First-principles data

* HfWO4 [Cmmm], (100) surface, 13.5 Å film: PBEsol average nearest-neighbour interatomic distance 1.968 Å, height difference between the highest and lowest nuclei in the film 13.25 Å, shortest interatomic distance d_min 1.885 Å